Calculated properties

Crystal & Space group & System & Functional & Remark & Result & observed \\
\hline
trigonal CdSnAs$_{2}$ & P3m1, No. 156 & under 2 GPa & LDA & - & volume 26 Å³ per atom & - \\
tetragonal BaHg$_{2}$PAs & P4mm, No. 99 & - & PBEsol & - & volume 29 Å³ per atom & - \\
InGa3O6 & Cm & -1.6% biaxial strain in the (100) plane & PBEsol & - & calculated band gap 1.7 eV & (In0.25Ga0.75)2O3 (alloy): band gap 4.55 eV (film) \\
monoclinic AlBN$_{2}$ & Cm, No. 8 & - & r2SCAN & - & volume 9 Å³ per atom & - \\
B3AlP2Sb2 & Amm2 & - & PBE & - & volume 17 Å³ per atom & - \\
monoclinic TiNbVSi$_{6}$ & P2, No. 3 & - & SevenNet-l3i5 (machine-learned potential) & without LO-TO splitting & highest zone-center phonon 398 cm⁻¹ & - \\
As2Te2ClI & P3m1 & - & PBE+D3(BJ) & - & elastic constant C33 35.58 GPa; elastic constant C44 13.94 GPa; Poisson's ratio (Hill average) 0.243 & - \\
CsLi3S2 & P-3m1 & +2% biaxial strain in the (0001) plane, other dimensions held & PW91 & - & electron effective mass 0.45 electron masses & - \\
cubic CdCr$_{2}$O$_{4}$ & Fd$\bar{3}$m, No. 227 & using the CoCr$_{2}$O$_{4}$ cell parameters & PBEsol & doubtful & largest spin moment on one atom 2.307 μB & - \\
rock-salt ScN & Fm-3m & +2.4% biaxial strain in the (001) plane & LAK & - & energy relative to the unstrained cell 14.53 meV/atom; mean in-plane stress, positive in tension 9.137 GPa & - \\
hedenbergite (CaFeSi$_{2}$O$_{6}$) & - & - & PBEsol & - & largest spin moment on one atom 3.396 μB & - \\
2H-AlP & - & - & PBE & - & calculated smallest direct gap 2.352 eV & AlP (F-43m): smallest direct gap 3.6 eV (298 K, at zone centre) \\